Computed values

Calculations on spinel CdAl<sub>2</sub>O<sub>4</sub> (at 4 gigapascals) with HSE06 yield a calculated bandgap energy of 4.63 eV.
With HSE06, we obtain for ordered PbS<sub>0.25</sub>Te<sub>0.75</sub> (P4/mmm) (uniaxial [001] strain of +1%) a calculated bandgap energy of 0.58 eV.
With WC, we obtain for O8 Pb1 Rb2 Se2 (R-3m) a calculated bandgap energy of 3.39 eV.
Calculations on scandium titanium cadmium antimonide (Sc<sub>2</sub>Ti<sub>2</sub>CdSb) (I4mm) with r2SCAN yield a calculated bandgap energy of 0.00 eV.